Calculated properties

Compound, Space group, System, Theory, Result
NaLuP2S6, #2, temp. 300 K, DFT-r2SCAN, lattice thermal conductivity (kL) 0.67 W/m·K; κL (isotopically pure) 0.68 W/m·K; lattice thermal conductivity κL for 100 nm grains 0.58 W/m·K; thermal diffusivity of the lattice 0.42 mm²/s; isochoric heat capacity per unit volume 1.60 MJ/(m³ K); anharmonic phonon linewidth as a percentage of phonon frequency (weighted by heat capacity) 5.0
simmonsite Na2LiAlF6, -, temp. 300 K, DFT-r2SCAN, phononic part of the thermal conductivity for heat flow along the crystallographic a axis 2.2 W/m·K; lattice thermal conductivity along the b axis 2.1 W/m·K; κph ∥ c 2.3 W/m·K
dolomite-type SrSn(BO3)2, R-3, at 300 K, DFT-r2SCAN, lattice thermal conductivity (kL) 7.6 W/m·K; κL (isotopically pure) 7.7 W/m·K; lattice thermal conductivity κL for 100 nm grains 5.0 W/m·K; thermal diffusivity of the lattice 3.4 mm²/s; isochoric heat capacity per unit volume 2.23 MJ/(m³ K); anharmonic phonon linewidth as a percentage of phonon frequency (weighted by heat capacity) 1.4
CdAlIO6, #163, temp. 300 K, DFT-r2SCAN, lattice thermal conductivity (kL) 8.2 W/m·K; κL (isotopically pure) 8.3 W/m·K; lattice thermal conductivity κL for 100 nm grains 5.6 W/m·K; thermal diffusivity of the lattice 3.3 mm²/s; isochoric heat capacity per unit volume 2.49 MJ/(m³ K); anharmonic phonon linewidth as a percentage of phonon frequency (weighted by heat capacity) 1.0